{"compound": "amorphous Si₃N₄ with 4.3 NH₂/nm² and 4.3 NH/nm²", "system": "band of the antisymmetric Si-N stretch of N bonded to Hf and three Si (the lower in wavenumber of 2 such; one mode per cell) at the reacting site after the step N-H* + HfCl4 → N-HfCl3* + HCl, supercell cross-section 1.2 nm²", "method": "PBEsol", "remark": "not checked against measurements; one small patch, and a learned potential made the glass; the product may have lower forms; rough, from few k-points", "infrared intensity (per cell, summed over both in-plane directions) [km/mol]": 760}
{"compound": "SiO₂(101) (α-cristobalite, 4.9 single silanols/nm²)", "system": "band of the bend of OH bonded to Hf (2 modes per cell) at the reacting site before the step Hf-O-H* + Hf(NMe2)4 → Hf-O-Hf(NMe2)3* + HNMe2 (earlier: HfCl4 binds at O-H and loses Cl as HCl, then H2O replaces the grafted group's Cl with OH, releasing HCl (three times)), supercell cross-section 1.6 nm²", "method": "r2SCAN+rVV10", "remark": "not checked against measurements; less sure, as it couples to atoms that were held", "infrared intensity (per cell, field normal to the surface) [km/mol]": 7.5}
{"compound": "amorphous InGaZnO4 with 6.9 OH per nm²", "system": "band of the Ga-O stretch of OH bonded to Ga and Mo (one mode per cell) at the reacting site before the step O-H* + O-MoO2Cl* → (O)2MoO2* + HCl (earlier: MoO2Cl2 binds at O-H and loses Cl as HCl), 1.2 nm² cell", "method": "PBEsol", "remark": "not checked against measurements; one small patch, and a learned potential made the glass; rough, from few k-points", "infrared intensity (per cell, summed over both in-plane directions) [km/mol]": 100}
{"compound": "hydroxylated m-HfO₂(-111) with 2.3 terminal and 2.3 bridging OH groups per nm²", "system": "band of the bend of OH bonded to three Hf (the higher in wavenumber of 2 such; one mode per cell) at the reacting site after the step O-H* + O-MoO2Cl* → (O)2MoO2* + HCl (earlier: MoO2Cl2 binds at O-H and loses Cl as HCl), supercell cross-section 1.3 nm²", "method": "rev-vdW-DF2", "remark": "not checked against measurements; other bonds also changed, which the equation doesn't show; the product may have lower forms", "infrared intensity (per cell, field normal to the surface) [km/mol]": 0.0}
{"compound": "Ge(100)-(2×1):H with one H bonded to each Ge of every dimer", "system": "band of the rock of CH3 bonded to N (mixed with the rock of CH3 bonded to C; the lower in wavenumber of 2 such; 2 modes per cell) at the reacting site after the step Ge-H* + Hf(NEtMe)4 → Ge-NEtMe* + HfH(NEtMe)3, supercell cross-section 1.3 nm²", "method": "rev-vdW-DF2", "remark": "not checked against measurements; the product may have lower forms", "infrared intensity (per cell, field normal to the surface) [km/mol]": 0.6}
{"compound": "hydroxylated (0001) surface of α-Al₂O₃ at a bridging OH coverage of 15.3 nm⁻²", "system": "band of the Si-O stretch of O bonded to two Al and Si (one mode per cell) at the reacting site after the step O-H* + O-SiMe2(NMe2)* → (O)2SiMe2* + HNMe2 (earlier: SiMe2(NMe2)2 binds at O-H and loses NMe2 as HNMe2), supercell cross-section 1.4 nm²", "method": "PBEsol", "remark": "not checked against measurements; the product may have lower forms", "infrared intensity (per cell, field normal to the surface) [km/mol]": 130}
{"compound": "bare (0001)-oriented Ru", "system": "band of the antisymmetric Ru-B stretch of B bonded to three Ru (mixed with the antisymmetric stretch of H bonded to B and Ru; the higher in wavenumber of 2 such; one mode per cell) at the reacting site after the step BH3 → BH2* + H*, supercell cross-section 1.0 nm²", "method": "PBEsol", "remark": "not checked against measurements; the product may have lower forms", "infrared intensity (per cell, field normal to the surface) [km/mol]": 0.0}
{"compound": "OH-terminated monoclinic ZrO₂(-111) (4.5 bridging OH nm⁻²)", "system": "band of the Hf-O stretch of O bonded to Hf and Zr (one mode per cell) at the reacting site before the step O-H* + O-HfCl3* → (O)2HfCl2* + HCl (earlier: HfCl4 binds at O-H and loses Cl as HCl), supercell cross-section 1.3 nm²", "method": "r2SCAN+rVV10", "remark": "not checked against measurements", "infrared intensity (per cell, field normal to the surface) [km/mol]": 53}
{"compound": "bare (110)-oriented Mo", "system": "band of the B-Cl stretch of Cl bonded to B and two Mo (mixed with the Mo-B stretch of B bonded to two Cl and three Mo; B-Cl stretch of Cl bonded to B and Mo; one mode per cell) at the reacting site after the step BCl3 → BCl2* + Cl*, supercell cross-section 1.1 nm²", "method": "r2SCAN+rVV10", "remark": "not checked against measurements; the product may have lower forms", "infrared intensity (per cell, field normal to the surface) [km/mol]": 0.3}
{"compound": "bare (10-10) facet of GaN", "system": "band of the umbrella of CH3 bonded to N (the lower in wavenumber of 2 such; one mode per cell) at the reacting site after the step SiMe3(NMe2) → SiMe3* + NMe2*, supercell cross-section 1.0 nm²", "method": "r2SCAN+rVV10", "remark": "not checked against measurements; the product may have lower forms", "infrared intensity (per cell, field normal to the surface) [km/mol]": 0.0}